Simulation summary

hybrid DFT (HSE06) predicts that orthorhombic O1 Pb1 in Pbcm has a computed electronic band gap of 3.20 eV. In the lab, it shows a band gap of 2.7 eV (orthorhombic, indirect).
hybrid DFT (HSE06) predicts that hexagonal Br6 Ca1 Pb2 in P-62m has a computed electronic band gap of 3.28 eV.
hybrid DFT (HSE06) gives Pb2PoSe in R-3m a computed electronic band gap of 0.68 eV.
DFT (r2SCAN) predicts that SrIn7 in P4/mmm has a computed electronic band gap of 0.00 eV.
DFT (r2SCAN) predicts that TiNb2Ge2 in Pmc21 has a computed electronic band gap of 0.00 eV.
hybrid DFT (HSE06) predicts that ScTaS4 in P2 has a computed electronic band gap of 1.34 eV.
DFT (r2SCAN) predicts that monoclinic Mo1 O3 in Pc has a computed electronic band gap of 2.67 eV. As measured, Mo1 O3 (Pnma) has a band gap of 2.9 eV (crystalline).
DFT (r2SCAN) gives monoclinic As1 Li1 O2 in P21 a computed electronic band gap of 3.74 eV.
DFT (r2SCAN) gives orthorhombic B1 Co1 Mo1 in Pnma a computed electronic band gap of 0.00 eV.
DFT (r2SCAN) gives cubic Au1 Sc2 Tc1 in Fm-3m a computed electronic band gap of 0.00 eV.
DFT (r2SCAN) predicts that hexagonal Ca1 Cu1 Sn1 in P63/mmc has a computed electronic band gap of 0.00 eV.
hybrid DFT (HSE06) gives LiBa2CuH6 in Fm-3m a computed electronic band gap of 2.06 eV.